DFT results

Formula  Space group  System  Theory  Remark  Result
orthorhombic calcium bismuth tantalate  -  -  HSE06  -  calculated least direct gap 4.27 eV
CuAl5O8  F-43m  (311) surface  r²SCAN+rVV10  may be polar  surface energy 1.60 J/m²
Ba2Bi3In2  C2/m, No. 12  -  r²SCAN+rVV10  -  density 7.18 g/cm³; energy above competing phases 20 meV/atom; cohesive energy 3.18 eV/atom; states at Fermi level 0.19 per eV per atom
GaHS2  Pca21, No. 29  (010) surface  r²SCAN+rVV10  -  semilocal ionisation energy 6.54 eV; semilocal electron affinity 3.72 eV
sigma-IrNb2  -  (310) surface  r²SCAN+rVV10  -  work function 4.38 eV
BaNiO2  Cmcm, No. 63  -  r2SCAN  -  density 6.04 g/cm³; energy above competing phases -80 meV/atom; cohesive energy 5.16 eV/atom
NaO9Sr2Ta3  P-3m1, No. 164  -  r2SCAN  -  density 7.63 g/cm³; energy above competing phases 26 meV/atom; cohesive energy 6.68 eV/atom; states at Fermi level 0.19 per eV per atom
AlGeTe3  P-31m, No. 162  -  G₀W₀@r²SCAN (with r²SCAN's spin-orbit coupling added)  -  calculated least direct gap by G0W0 with spin-orbit coupling 1.75 eV; calculated excess of the least direct gap over the band gap by G0W0 with spin-orbit coupling 0.09 eV
Ti3SnO8  P2  -  HSE06  -  complexity factor of the electrons in HSE06 1.2; electron mass in HSE06, in the lightest direction 0.85 mₑ; electron mass in HSE06, in the heaviest direction 3.33 mₑ; least vertical distance from the electrons' band to the next, near its edge, in HSE06 0.39 eV; assured complexity factor of the electrons in HSE06 1.2; assured density-of-states mass of the electrons in HSE06 1.64 mₑ
Se4Sn2Zr  Pbam, No. 55  (110) surface  r²SCAN+rVV10  -  surface energy 0.19 J/m²
N2ScZr  P4/mmm, No. 123  neutral vacancy on the N sublattice  r²SCAN with the RPA's correction  -  energy of a vacancy of N with the RPA's correction 4.02 eV
CoGa2Zr  I4mm, No. 107  (110) surface  r2SCAN  -  work function 4.54 eV